DFT results

GGA-PBEsol gives Ti<sub>4</sub>NbN<sub>5</sub> (No. 139) a density of states within about 0.2 eV of the Fermi level of 0.407 states/eV per atom.
r²SCAN predicts that CaInAlSe4 (I-4) (+2% biaxial strain in the (100) plane, other dimensions held) has an energy relative to the unstrained cell of 3.679 meV/atom and a mean in-plane stress, positive in tension of 1.023 GPa.
DD-r2SCANH gives C8H28F6N2O4V2 (P-1) (at 1 GPa) a net magnetic moment of 0.0 μB per atom.
HISS predicts that Ba<sub>2</sub>VO<sub>3</sub> (No. 12) has a largest spin moment on one atom of 2.495 μB.
HSE predicts that W<sub>4</sub>Mo<sub>3</sub> (No. 166) (under biaxial strain of +2.4% in the (0001) plane) has a density of states within about 0.2 eV of the Fermi level of 0.382 states/eV per atom, an energy relative to the unstrained cell of 30.09 meV/atom and a mean in-plane stress, positive in tension of 12.24 GPa.
r2SCAN+D3(BJ) predicts that C<sub>4</sub>Cl<sub>4</sub>S<sub>3</sub> (No. 2) has a bulk modulus of 11 GPa.
PET-OMAD-S (machine-learned potential) predicts that Sc<sub>3</sub>Ni<sub>2</sub>Ag (No. 123) (under biaxial strain of +1.2% in the (100) plane) has an energy relative to the unstrained cell of 2.078 meV/atom and a mean in-plane stress, positive in tension of 1.698 GPa.
HSE12s+SOC gives Ta3W (Immm) a theoretical band gap of 0.0 eV.
PET-MAD-S 1.6 (machine-learned potential) gives In<sub>3</sub>Al<sub>3</sub>N<sub>5</sub>Sb (No. 156) an elastic constant C11 of 208.3 GPa, an elastic constant C12 of 94.90 GPa, an elastic constant C13 of 26.55 GPa, an elastic constant C33 of 154.5 GPa and an elastic constant C44 of -23.65 GPa.
HSE gives HfTaTeSSe<sub>2</sub> (No. 6) (+2.4% (001) biaxial strain, out-of-plane dimension fixed) a theoretical band gap of 0.0 eV.
r²SCAN gives Ba4ZrTaRu2O12 (R-3m) (+0.5% biaxial strain in the (0001) plane) a strain normal to the (0001) plane of -0.356 %.
r²SCAN gives RuNb3 (P21/m) (on the lattice of RuMo3) a theoretical band gap of 0.0 eV.